At the hybrid DFT (HSE06) level, hexagonal manganese(II) oxide (space group P6$_{3}$mc, hexagonal) (on the lattice of CdO) shows a maximum spin magnetic moment on a single atom of 4.460 Bohr magnetons. In experiments on unstrained MnO (Fm-3m), the ordered moment is 4.58 μB (for Mn).
According to r²SCAN+rVV10, trigonal SrInFeF$_{6}$ (space group P3m1, trigonal) (on the lattice of BaInFeF6) has a maximum spin magnetic moment on a single atom of 4.140 Bohr magnetons.
According to PBEsol+SOC, A15 iron (space group Pm$\bar{3}$n, cubic) (-1.2% biaxial strain in the (001) plane) (remark: doubtful: the result may owe much to the strain of another method's geometry) has a maximum spin magnetic moment on a single atom of 2.283 Bohr magnetons. When unstrained Fe (fcc, Fm-3m) is measured, the ordered moment is 0.7 μB (for Fe, metastable fcc phase).
At the r²SCAN+rVV10 level, orthorhombic Fr$_{2}$Mn$_{2}$BrCl$_{5}$ (space group Amm2, orthorhombic) (+1.6% uniaxial strain along [100]) (remark: not the ground state) shows a maximum spin magnetic moment on a single atom of 4.552 Bohr magnetons, an E$_{strained}$ − E$_{unstrained}$ of 1.200 meV per atom and a uniaxial stress (tension positive) of 0.807 GPa.